DFT results

Within revTPSS, AuCu5P in #123 is found to have an energy of formation of 0.00 eV/atom.
Hf2TiTe6 in C2/m was studied in r2SCAN+D3(BJ), where its energy of formation equals -0.92 eV/atom.
V5MoC4 in #83 was studied in AM05 (remark: doubtful: it includes the strain energy of another functional's geometry), where its energy of formation equals -0.34 eV/atom.
W3S2 in #139 was studied in rVV10, where its energy of formation equals -0.07 eV/atom.
Within vdW-DF-cx, FeGeO3 in Cmcm (remark: doubtful: it includes the strain energy of another functional's geometry) is found to have an energy of formation of -1.41 eV/atom.
Within LDA, C10H12P2O4 in #2 (remark: doubtful: it includes the strain energy of another functional's geometry) is found to have an energy of formation of -0.32 eV/atom.
AsTe2 in #12 was studied in WC (remark: doubtful: it includes the strain energy of another functional's geometry), where its energy of formation equals 0.05 eV/atom.
Within SCAN, ordered SnS0.375Se0.5Te0.125 in #123 is found to have an energy of formation of -0.33 eV/atom.
MnNi3S4 in #215 was studied in PBEsol, where its energy of formation equals -0.58 eV/atom.
Within r2SCAN, K2CeF6 in #189 is found to have an energy of formation of -3.65 eV/atom.
Within PBEsol, Rh2In2Sn in #164 is found to have an energy of formation of -0.43 eV/atom.
Within LDA, ZrTaSi in I4/mmm (remark: doubtful: it includes the strain energy of another functional's geometry) is found to have an energy of formation of -0.75 eV/atom.
Within LAK, Ta3Mo5 in R32 (remark: doubtful: it includes the strain energy of another functional's geometry) is found to have an energy of formation of 0.01 eV/atom.
Within rSCAN, FeSnNi6 in #123 (remark: doubtful: it includes the strain energy of another functional's geometry) is found to have an energy of formation of -0.12 eV/atom.
potassium tellurate (K2TeO4) in #139 was studied in PBEsol, where its energy of formation equals -1.49 eV/atom.
Within rVV10, U2N3I3 in #6 is found to have an energy of formation of -1.12 eV/atom.